According to r2SCAN+U, Sr₄Ni₂V₂O₁₁ in #166 has a net spin moment of 0.00 μ_B/atom.
At the r2SCAN level, Sr₂IrH₅ in #107 shows an E_f of -0.70 eV per atom.